First-principles data

polar o-HfO2 with 6.25% of the cations replaced by La and 1.56% of the O sites left vacant as compensation, film orientation (111), biaxial strain -1%, one Hf30La2O63 SQS, switching path: uniform, polar ↔ spacer layer swap
functional: HSE06 on r2SCAN+rVV10 geometries
remark: not checked against measurements
switching barrier: 60.9 meV per formula unit

polar Pca2₁ HfO2 with cation-site fractions of 6.25% Sc and 3.12% Mo, zero external stress, one special quasi-random Hf29Sc2MoO64 cell, domain-wall-free switching with interchange of the spacer and polar layers
functional: r2SCAN+rVV10
remark: not checked against measurements; another path to the same state is lower
switching barrier: 82.0 meV per formula unit

polar orthorhombic (Pca21) Hf0.5Zr0.5O2 with Sr on 3.12% of the cation sites and compensating vacancies on 1.56% of the O sites, (111) film at -1% biaxial strain, one quasi-random Zr16Hf15SrO63 cell, uniform polarization reversal through the tetragonal structure
functional: PBEsol
remark: not checked against measurements
switching barrier: 57.2 meV per formula unit
energy of the reversed state relative to the start, with the dopants left in place: 32.2 meV per formula unit
spontaneous polarization (half the charge switched along c): 51.2 μC/cm²

polar Pca2₁ Hf0.5Zr0.5O2 with cation-site fractions of 12.5% Sc and 6.25% Mo, σ = 0, Hf13Zr13Sc4Mo2O64 SQS (one configuration), homogeneous P reversal through Pbcm, O anions traversing the metal planes
functional: LDA
remark: not checked against measurements
switching barrier: 152.6 meV per formula unit
energy of the reversed state relative to the start, with the dopants left in place: -0.3 meV per formula unit
spontaneous polarization (half the charge switched along c): 70.3 μC/cm²

polar o-HfO2 with 12.5% of the cations replaced by Gd and 3.12% of the O sites left vacant as compensation, film orientation (001), biaxial strain -2%, one Hf28Gd4O62 SQS, switching path: uniform, polar ↔ spacer layer swap
functional: r2SCAN
remark: not checked against measurements; includes an atom's hop to another site
switching barrier: 58.7 meV per formula unit
energy of the reversed state relative to the start, with the dopants left in place: 47.6 meV per formula unit
spontaneous polarization (half the charge switched along c): 45.7 μC/cm²

polar Pca2₁ HfO2 with cation-site fractions of 6.25% Sc and 3.12% W, σ = 0, Hf29Sc2WO64 SQS (one configuration), homogeneous P reversal through Pbcm, O anions traversing the metal planes
functional: PBEsol
remark: not checked against measurements
switching barrier: 165.9 meV per formula unit
energy of the reversed state relative to the start, with the dopants left in place: 1.4 meV per formula unit
spontaneous polarization (half the charge switched along c): 68.4 μC/cm²

wurtzite AlN with 8.33% of the anions replaced by P, stress-free Al48P4N44 supercell, lowest-barrier unconstrained polarization reversal pathway found in 48 f.u.
functional: r2SCAN
remark: not checked against measurements
switching barrier: 82.6 meV per formula unit

non-centrosymmetric orthorhombic Pca21 ZrO2 co-substituted with N on 1.56% of the anion positions and Cl on 1.56% of the anion positions, homogeneous switching, Pca2_1 → Pbcm → Pca2_1 with O crossing the cation planes, stress-free Zr32O62NCl cell
functional: r2SCAN+rVV10
remark: not checked against measurements
switching barrier: 117.8 meV per formula unit
energy of the reversed state relative to the start, with the dopants left in place: 4.2 meV per formula unit
spontaneous polarization (half the charge switched along c): 64.3 μC/cm²

polar orthorhombic (Pca21) Hf0.5Zr0.5O2 with S on 6.25% of the anion sites, stress-free, one quasi-random Hf16Zr16O60S4 cell, lowest unconstrained path found for polarization reversal in 32 formula units
functional: PBEsol
remark: not checked against measurements; the path passes a structure below both polar states
switching barrier: 19.1 meV per formula unit

polar orthorhombic (Pca21) ZrO2 with Y on 6.25% of the cation sites and W on 3.12% of the cation sites, stress-free, one quasi-random Zr29Y2WO64 cell, uniform polarization reversal with the polar and spacer layers swapping roles
functional: r2SCAN+rVV10
remark: not checked against measurements
switching barrier: 32.2 meV per formula unit
energy of the reversed state relative to the start, with the dopants left in place: 0.5 meV per formula unit
spontaneous polarization (half the charge switched along c): 52.8 μC/cm²

polar orthorhombic (Pca21) Hf0.5Zr0.5O2 with Ca on 6.25% of the cation sites and compensating vacancies on 3.12% of the O sites, (001) film at -2% biaxial strain, one quasi-random Hf15Zr15Ca2O62 cell, lowest unconstrained path found for polarization reversal in 32 formula units
functional: r2SCAN+rVV10
remark: not checked against measurements; the path passes a structure below both polar states
switching barrier: 17.3 meV per formula unit

Pca2₁ ZrO2, (101) film, ε_biax = -2%, homogeneous ferroelectric switching, layer-swapping path (polar to spacer, spacer to polar)
functional: r2SCAN+rVV10
remark: not checked against measurements
switching barrier: 44.0 meV per formula unit
spontaneous polarization (half the charge switched along c): 58.5 μC/cm²
spontaneous polarization (normal to the film): 43.0 μC/cm²

polar o-Hf0.5Zr0.5O2 with 6.25% of the cations replaced by Lu and 1.56% of the O sites left vacant as compensation, uniform cation-plane-crossing switching path through Pbcm (oxygen crosses), (001) film, ε_biax = 0%, one quasirandom Hf15Zr15Lu2O63 cell
functional: HSE06 on r2SCAN+rVV10 geometries
remark: not checked against measurements
switching barrier: 184.0 meV per formula unit

vacancy-compensated, anion-doped Pca2₁ HfO2 with N on 3.12% of anion sites and 1.56% of O sites empty, (111) film at 0% biaxial strain, Hf32O61N2 cell, lowest unconstrained path found for polarization reversal in 32 formula units
functional: r2SCAN
remark: not checked against measurements
switching barrier: 57.2 meV per formula unit

polar o-ZrO2 with 6.25% of the cations replaced by Mg and 3.12% of the O sites left vacant as compensation, (111) film, in-plane biaxial strain 0%, a single quasi-random Zr30Mg2O62 configuration, best (lowest) unconstrained path found for reversing P in 32 f.u.
functional: r2SCAN+rVV10
remark: not checked against measurements
switching barrier: 10.3 meV per formula unit

yttrium-doped wurtzite AlN (8.33% of cation sites), biaxially strained (+1%) (0001) film, single Al44Y4N48 SQS, coherent polarization reversal through the layered hexagonal phase
functional: HSE06 on r2SCAN+rVV10 geometries
remark: not checked against measurements
switching barrier: 331.4 meV per formula unit

Hf0.25Zr0.75O2:Ti (Pca2₁, Ti on 6.25% of cation sites), σ = 0, Zr23Hf7Ti2O64 SQS (one configuration), homogeneous P reversal through Pbcm, O anions traversing the metal planes
functional: r2SCAN+rVV10
remark: not checked against measurements
switching barrier: 125.9 meV per formula unit
energy of the reversed state relative to the start, with the dopants left in place: 0.3 meV per formula unit
spontaneous polarization (half the charge switched along c): 68.4 μC/cm²

polar o-HfO2 with 12.5% of the cations replaced by Sc and 3.12% of the O sites left vacant as compensation, (001) film, in-plane biaxial strain -2%, a single quasi-random Hf28Sc4O62 configuration, best (lowest) unconstrained path found for reversing P in 32 f.u.
functional: r2SCAN
remark: not checked against measurements; the path passes a structure below both polar states
switching barrier: 26.6 meV per formula unit

polar o-HfO2 with 6.25% of the cations replaced by Gd and 1.56% of the O sites left vacant as compensation, Hf30Gd2O63 SQS (one configuration), (111) film strained biaxially by +1%, collective polarization reversal, o-t-o path
functional: r2SCAN
remark: not checked against measurements
switching barrier: 66.4 meV per formula unit
energy of the reversed state relative to the start, with the dopants left in place: 20.7 meV per formula unit
spontaneous polarization (half the charge switched along c): 44.9 μC/cm²

polar orthorhombic (Pca21) Hf0.5Zr0.5O2 with Sc on 9.38% of the cation sites and P on 9.38% of the cation sites, stress-free, one quasi-random Hf13Zr13Sc3P3O64 cell, uniform polarization reversal with oxygen crossing the cation planes, through Pbcm
functional: LDA
remark: not checked against measurements
switching barrier: 150.9 meV per formula unit
energy of the reversed state relative to the start, with the dopants left in place: -0.8 meV per formula unit
spontaneous polarization (half the charge switched along c): 84.6 μC/cm²

polar Pca2₁ HfO2 with cation-site fractions of 6.25% Ba and 12.5% Ta, fully relaxed, one Hf26Ta4Ba2O64 SQS, uniform switching through the tetragonal P4_2/nmc structure
functional: LDA
remark: not checked against measurements; the tetragonal structure is no minimum here, so the path may pass by others
switching barrier: 51.0 meV per formula unit
energy of the reversed state relative to the start, with the dopants left in place: -14.1 meV per formula unit
spontaneous polarization (half the charge switched along c): 56.7 μC/cm²

polar orthorhombic (Pca21) Hf0.5Zr0.5O2 with La on 3.12% of the cation sites and F on 1.56% of the anion sites, zero external stress, one special quasi-random Zr16Hf15LaO63F cell, domain-wall-free switching with interchange of the spacer and polar layers
functional: r2SCAN+rVV10
remark: not checked against measurements; another path to the same state is lower
switching barrier: 90.6 meV per formula unit

polar o-ZrO2 with 6.25% of the cations replaced by La and 1.56% of the O sites left vacant as compensation, uniform cation-plane-crossing switching path through Pbcm (oxygen crosses), (111) film, ε_biax = -3%, one quasirandom Zr30La2O63 cell
functional: r2SCAN
remark: not checked against measurements
switching barrier: 113.9 meV per formula unit
energy of the reversed state relative to the start, with the dopants left in place: 17.1 meV per formula unit
spontaneous polarization (half the charge switched along c): 65.0 μC/cm²

polar orthorhombic (Pca21) Hf0.5Zr0.5O2 with Sr on 6.25% of the cation sites and Ta on 12.5% of the cation sites, stress-free, one quasi-random Hf13Zr13Ta4Sr2O64 cell, lowest unconstrained path found for polarization reversal in 32 formula units
functional: HSE06 on r2SCAN+rVV10 geometries
remark: not checked against measurements
switching barrier: 21.7 meV per formula unit